Simulation summary

| compound | symmetry | system | functional | result | observed |
|---|---|---|---|---|---|
| Fe2P-type Mn2P | P-62m | - | r²SCAN | total magnetic moment per atom 1.37 μB/atom | - |
| Cl2 Cs1 I1 | R3̄m, rhombohedral | - | r²SCAN+rVV10 | density 4.01 g cm⁻³; energy above the lowest-energy combination of other phases -52 meV/atom; cohesive energy Ec 2.60 eV/atom | density = 3.86 g/cm³ |
| Cu1 S4 Sc1 Zn2 | R3m, rhombohedral | - | r²SCAN | total magnetic moment per atom 0.00 μB/atom | - |
| Cu1 Ge4 Zr2 | Cmcm, orthorhombic | - | r²SCAN | total magnetic moment per atom 0.00 μB/atom | - |
| Al Σ5(210) with two Co | - | - | VASP (PBEsol) | grain boundary energy -0.324 J m⁻²; grain-boundary segregation energy E_seg -1.04 eV per solute; eGB 0.640 Å | - |
| Al1 Ge1 Se1 | P3̄m1, trigonal | - | r²SCAN+D4 | density 4.07 g cm⁻³ | - |
| ZrIn3 | I4/mmm | (110) surface | r²SCAN+rVV10 | surface energy σ 1.34 J m⁻² | - |
| Ca1 Ga2 O4 | Fd3̄m, cubic | - | r²SCAN | density 4.93 g cm⁻³; energy above the lowest-energy combination of other phases 93 meV/atom; cohesive energy Ec 5.10 eV/atom | - |
| F8 Pd1 Sn1 | C2/m, monoclinic | - | r²SCAN+rVV10 | E_f -1.97 eV/atom | - |
| γ-MoC | P-6m2 | - | r²SCAN | density 8.66 g cm⁻³; energy above the lowest-energy combination of other phases -59 meV/atom; cohesive energy Ec 6.77 eV/atom; N(EF) 0.19 per eV per atom | density = 8.774 g/cm³ (WC type, 298 K, theoretical, from lattice constants) |
| Si4 Ta1 W1 | P6₂22, hexagonal | no spin | r²SCAN | mean atomic volume 13.8 Å³ per atom | - |
| MgPdSn | F-43m | - | LDA | density 6.93 g cm⁻³; N(EF) 0.42 per eV per atom | - |